## Co2Te2Y7 (Imm2, #44)
DFT (PBEsol) results
formation energy: -0.63 eV atom⁻¹

## ordered Ta0.5Nb0.5S2 (I41md, #109)
MS1 results
remark: doubtful: it includes the strain energy of another functional's geometry
formation energy: -0.84 eV atom⁻¹

## Na3InP2 (P21/c)
r2SCAN meta-GGA results
formation energy: -0.54 eV atom⁻¹

## CdPbSe2 (P63mc, #186)
rev-vdW-DF2 results
remark: doubtful: it includes the strain energy of another functional's geometry
formation energy: -0.47 eV atom⁻¹